(1 0 0) Ca2Ni2Zn surface [Immm], d_slab = 6.1 Å
functional: r²SCAN+rVV10
WF: 3.3 eV

CaIrSn [P-62m], (10-10) surface, 18.6 Å film
functional: DFT-r2SCAN
WF: 2.9 eV

Nb2Co3Zn2 [R-3m], (0001) surface, 12.6 Å film
functional: DFT-PBEsol
WF: 4.6 eV

(1 1 0) Ti2Mo6Al surface [C2/m], d_slab = 8.3 Å
functional: DFT-PBEsol
WF: 4.1 eV

Ru5Ni [R32], (10-10) surface, 5.3 Å film
functional: BEEF-vdW
WF: 4.8 eV

(0 1 0) Sc6GeTe5 surface [C2/m], d_slab = 12.2 Å
functional: HSEsol
WF: 3.2 eV

PdSeS [P3m1], two-dimensional crystal, 5-layer
functional: DFT-r2SCAN
remark: doubtful
WF: 5.0 eV

Ba2Pt2Al [R-3m], (11-20) surface, 6.5 Å film
functional: r²SCAN+SOC
WF: 2.3 eV

(0 0 1) ScTe2 surface [Immm], d_slab = 13.5 Å
functional: DFT-r2SCAN
WF: 5.4 eV

(1 1 0) In2SbSe surface [P4/mmm], d_slab = 5.9 Å
functional: BEEF-vdW
remark: doubtful
WF: 4.9 eV

(1 0 0) VRh2Ga surface [I4/mmm], d_slab = 5.9 Å
functional: DFT-HSE06
WF: 4.3 eV

(10-10) Y4Zn3Sn surface [R-3m], d_slab = 7.3 Å
functional: WC
WF: 2.6 eV